Calculated properties

Calculations on a lead dopant on a gallium site (Pb_Ga) in a sheet of Ga1 In1 Te2 (1 in 9) with PBE yield a substitution energy of 0.86 eV.